Computed values

At the r²SCAN level, Ta2S3 in P6_322 shows an energy separation to the next valence band of the same spin of 0.00 eV.
According to r²SCAN, AlAuAg2 in I4/mmm has an optical dielectric constant (real part, 633 nm) of -15 and a dielectric loss factor ε″ at 633 nm wavelength of 15.
At the r²SCAN level, Ni4CrZr in F-43m shows a logarithmic volume derivative of the magnetic moment of 0.76 and an inverse volume compressibility of 180 GPa.
According to r²SCAN+rVV10, CsCeP2S6 in P21/c has a K/G of 2.30, a speed of sound (longitudinal) of 3.51 km/s, a transverse acoustic velocity of 1.84 km/s, a mean sound velocity vm of 2.06 km/s, a characteristic Debye temperature Θ of 207 K and a lower limit of lattice thermal conductivity of 0.46 W m⁻¹ K⁻¹.
At the r²SCAN+rVV10 level, Cs2LiTiSb2 in Ibam shows an electron effective mass mn* (density of states) of 1.5 m_e, an electron effective density of states (Nc) at 300 K of 4.7e+19 cm^-3, an energy offset of the next same-spin conduction band of 0.36 eV, an effective mass (holes) of 13 m_e, a m*_DOS,h of 8.3 m_e and an effective density of states at the valence band edge at 300 K of 6e+20 cm^-3.
According to r²SCAN, Ti3Mn2Pt in P4/mmm has a Ti–Mn nearest-neighbor distance of 2.52 Å and a Ti–Pt nearest-neighbor distance of 2.73 Å.
According to r²SCAN, Ti4Zr3 in P6_3/m (remark: metallic, and in good metals electrons carry most of the heat) has a K/G of 3.26, a speed of sound (longitudinal) of 5.16 km/s, a transverse acoustic velocity of 2.41 km/s, a mean sound velocity vm of 2.71 km/s, a characteristic Debye temperature Θ of 298 K and a lower limit of lattice thermal conductivity of 0.76 W m⁻¹ K⁻¹.
At the r²SCAN level, SrMg2PtGe in I4mm shows a worst-axis ρ0λ of 28.1 ×10⁻¹⁶ Ω m².
At the r²SCAN+rVV10 level, LaSbS2Br2 in P2_1/c shows a Bader volume averaged over La sites of 20.7 Å3, a Bader volume averaged over Sb sites of 25.8 Å3, a Bader volume averaged over S sites of 26.1 Å3 and a Bader volume averaged over Br sites of 34.8 Å3.
According to r²SCAN+rVV10, PdF2 in P2_1/c has a Bader volume averaged over Pd sites of 16.6 Å3 and a Bader volume averaged over F sites of 12.6 Å3.
According to r²SCAN+U, CrSnSbO6 in P42nm has a Cr 3d electron count per atom (filled states) of 4.0, a Cr 3d-band center vs. VBM (occupied states) of -2.08 eV, a Sn 5s electron count per atom (filled states) of 0.6, a Sn 5s-band center vs. VBM (occupied states) of -7.27 eV, a Sn 5p electron count per atom (filled states) of 0.9 and a Sn 5p-band center vs. VBM (occupied states) of -4.80 eV.
At the r²SCAN+rVV10 level, SrPu2S4 in Cmcm shows an absolute local spin moment on Pu including SOC of 4.48 Bohr magnetons.